First-principles data

Q: What does PBEsol give for Ge<sub>2</sub>SbV (space group R3m, no. 160)?
A: The lattice constant a is 3.633 Å, the lattice constant c is 20.09 Å, the density is 6.895 g/cm³, the mean distance to the nearest neighbour is 2.571 Å and the shortest distance between two atoms is 2.519 Å.

Task: estimate the PBEsol result for SiGe5N8 (space group Pm).
Answer: lattice constant a 8.008 Å, lattice constant b 3.067 Å and lattice constant c 8.023 Å

Q: What does r2SCAN+D3(BJ) give for HfPt<sub>3</sub>Se<sub>4</sub>Te<sub>4</sub> (space group P3m1, no. 156)?
A: The lattice constant a is 7.681 Å, the density is 8.853 g/cm³, the mean distance to the nearest neighbour is 2.594 Å and the mean spacing of the layers is 5.838 Å.

Q: What does PBE give for Li<sub>2</sub>PbSn (space group Fm-3m, no. 225)?
A: The lattice constant a is 7.023 Å, the density is 6.517 g/cm³, the mean distance to the nearest neighbour is 3.041 Å and the shortest distance between two atoms is 3.041 Å.

Task: estimate the LDA result for the point defect S<sub>Sb</sub> (site 1 of 2) in AsGa<sub>3</sub>Sb<sub>2</sub> (space group P3m1, no. 156) (+3% (0001) biaxial strain ({111} of the parent cubic lattice), 1 out of 8 replaced).
Answer: lattice constant a 4.308 Å, lattice constant c 9.936 Å, mean distance from the doped site to its 4 nearest neighbours 2.510 Å and change in volume per atom -1.609 %

Task: estimate the PBEsol result for the point defect Al<sub>Si</sub> (site 4 of 5) in ordered Ge<sub>0.5</sub>Si<sub>2.5</sub>N<sub>4</sub> (space group Pm, no. 6) (1 of 10 replaced).
Answer: lattice constant a 7.717 Å, lattice constant b 2.952 Å, lattice constant c 7.735 Å, mean distance from the doped site to its 4 nearest neighbours 1.823 Å and change in volume per atom 1.659 %

Task: estimate the PBE result for Ge substituting for P (next to 3 Al and 1 In) in In2AlP2As (space group P3m1) (1 in 8).
Answer: lattice constant a 4.153 Å, lattice constant c 10.31 Å, mean distance from the doped site to its 4 nearest neighbours 2.536 Å and change in volume per atom 1.007 %

Task: estimate the PBE result for NiPtSi<sub>2</sub>Ti<sub>2</sub> (space group Pmc2<sub>1</sub>, no. 26).
Answer: lattice constant a 3.728 Å, lattice constant b 7.231 Å, lattice constant c 6.277 Å, density 7.962 g/cm³, mean distance to the nearest neighbour 2.434 Å and mean distance from Pt to its 12 nearest neighbours 2.718 Å

Q: What does PBE give for Al5BP6 (space group Cm)?
A: The lattice constant a is 12.53 Å, the lattice constant b is 3.764 Å and the lattice constant c is 10.81 Å.

Task: estimate the PBEsol result for Al substituting for Zn in K4ZnAsP (space group R3m) (1 in 4).
Answer: lattice constant a 5.660 Å, lattice constant c 26.33 Å, mean distance from the doped site to its 2 nearest neighbours 2.263 Å and change in volume per atom 1.902 %

Q: What does r²SCAN give for the point defect S<sub>P</sub> (site 1 of 2) in Al<sub>6</sub>NP<sub>5</sub> (space group P31m, no. 157) (1 of 15 replaced)?
A: The lattice constant a is 6.477 Å, the lattice constant c is 6.081 Å, the mean distance from the doped site to its 4 nearest neighbours is 2.396 Å and the change in volume per atom is -0.102 %.

Q: What does rVV10 give for the point defect Al<sub>Ge</sub> (site 1 of 2) in Ge<sub>2</sub>InSbTe<sub>5</sub> (space group P3m1, no. 156) (1 of 8 replaced)?
A: The lattice constant a is 4.307 Å, the lattice constant c is 17.55 Å, the mean distance from the doped site to its 3 nearest neighbours is 2.776 Å and the change in volume per atom is -0.596 %.

Task: estimate the PBEsol result for Ag<sub>2</sub>GaLi (space group Fm-3m, no. 225).
Answer: lattice constant a 6.252 Å

Q: What does PBEsol give for ordered Ta<sub>0.5</sub>Nb<sub>0.5</sub>WMo (space group Amm2, no. 38)?
A: The lattice constant a is 3.172 Å, the lattice constant b is 4.517 Å, the lattice constant c is 13.45 Å, the density is 14.37 g/cm³, the mean distance to the nearest neighbour is 2.712 Å and the shortest distance between two atoms is 2.689 Å.

Task: estimate the PBE result for Ta2NbC3 (space group I4/mmm).
Answer: lattice constant a 3.165 Å and lattice constant c 13.47 Å

Task: estimate the r²SCAN result for TiNbO4 (space group Pmma).
Answer: lattice constant a 3.894 Å, lattice constant b 6.154 Å and lattice constant c 9.093 Å

Task: estimate the PBE+D3(BJ) result for ordered InTe<sub>0.25</sub>Se<sub>0.25</sub>S<sub>0.5</sub> (space group P3m1, no. 156).
Answer: lattice constant a 4.033 Å and lattice constant c 16.69 Å

Q: What does PBEsol give for the point defect Ni<sub>Co</sub> in CoFe (space group P-3m1, no. 164) (biaxial ε<sub>∥</sub> = +1.5% on (0001), 25% Ni) (remark: not the ground state)?
A: The lattice constant a is 2.485 Å.

Task: estimate the r²SCAN result for the point defect As<sub>Si</sub> in Li<sub>2</sub>Si (space group R-3m, no. 166) (1 of 8 replaced).
Answer: lattice constant a 4.338 Å, lattice constant c 18.37 Å, mean distance from the doped site to its nearest neighbour 2.366 Å and change in volume per atom -0.485 %

Q: What does LDA give for the point defect Cd<sub>Li</sub> in LiPSiZr (space group P4/nmm, no. 129) (1 of 8 replaced)?
A: The lattice constant a is 3.552 Å, the lattice constant c is 9.668 Å, the mean distance from the doped site to its 8 nearest neighbours is 2.563 Å and the change in volume per atom is 1.610 %.

Q: What does PBE+D3(BJ) give for a Cl-for-S substitution (site 4 of 4) in orthorhombic ReMo3S8 (space group Pmm2) (1 in 16)?
A: The lattice constant a is 3.129 Å, the lattice constant b is 12.11 Å, the lattice constant c is 5.441 Å, the mean distance from the doped site to its 3 nearest neighbours is 2.503 Å and the change in volume per atom is 0.167 %.

Task: estimate the PBE result for HfTiO4 (space group P21/m).
Answer: lattice constant a 6.095 Å, lattice constant b 3.637 Å, lattice constant c 6.922 Å, density 6.766 g/cm³, mean distance to the nearest neighbour 1.911 Å and β of the conventional cell 111.8 °
Measurements on HfTiO4 (Pbcn) find a density of 7.21 g/cm³.

Q: What does PBE+D3(BJ) give for I substituting for Te (site 1 of 6) in TiPd4Te6Se4 (space group P3m1) (16.7% I)?
A: The lattice constant a is 3.853 Å, the lattice constant c is 26.65 Å, the mean distance from the doped site to its 3 nearest neighbours is 2.838 Å and the change in volume per atom is 1.660 %.

Task: estimate the PBE+D3(BJ) result for S<sub>4</sub>Ta<sub>2</sub>Zn (space group P-3m1, no. 164).
Answer: lattice constant a 3.361 Å, lattice constant c 12.06 Å, density 7.818 g/cm³, mean distance to the nearest neighbour 2.474 Å and mean spacing of the layers 12.06 Å